DFT results

Crystal & Space group & System & Theory & Net moment [μB per atom] \\
\hline
WTi3O8 & Immm & - & HSE12 & 0.17 \\
PbCoFeMo & F-43m & using the CrFeCoPb cell parameters & r²SCAN-L & 0.75 \\